{"compound": "Sr₂SiS₄", "space_group": "#11", "method": "DD-r2SCANH with spin-orbit coupling", "lowest direct band-to-band transition energy minus band gap in DD-r2SCANH [eV]": 0.19}
{"compound": "SrCa3O4", "space_group": "Pm-3m", "method": "DD-r2SCANH with spin-orbit coupling", "lowest direct band-to-band transition energy minus band gap in DD-r2SCANH [eV]": 0.00}
{"compound": "TiSc₂O₅", "space_group": "#62", "method": "DD-r2SCANH", "lowest direct band-to-band transition energy minus band gap in DD-r2SCANH [eV]": 0.04}
{"compound": "barium tetragermanate-type BaSi₄O₉", "space_group": "#150", "method": "DD-r2SCANH with spin-orbit coupling", "lowest direct band-to-band transition energy minus band gap in DD-r2SCANH [eV]": 0.00}